DFT results

compound	symmetry	theory	remark	CdTe–ZnTe mixing energy (F-43m endmembers as reference) [meV per atom]
ordered Zn0.25Cd0.75Te	#215	LDA	doubtful: it includes the strain energy of another functional's geometry	6.157